Computed values

formula, space group, case, method, result
Co4IrNb, F-43m, -, DFT (r2SCAN), density of states within about 0.4 eV of the Fermi level 0.961 states/eV per atom; spin polarisation near the Fermi level -59.75 %; largest spin moment on one atom 1.946 μB
Al2Ir2Mn2VTa, P-4m2, -, SCAN+rVV10, density of states within about 0.4 eV of the Fermi level 0.134 states/eV per atom
Cu3AsTe4, Pmn21, -, hybrid DFT (HSE06), density of states within about 0.4 eV of the Fermi level 0.226 states/eV per atom
Zn4Pd4La3, C2/m, "Ga substituting for Zn (Ga_Zn), sublattice concentration 1/12", HSEsol, density of states within about 0.4 eV of the Fermi level 0.452 states/eV per atom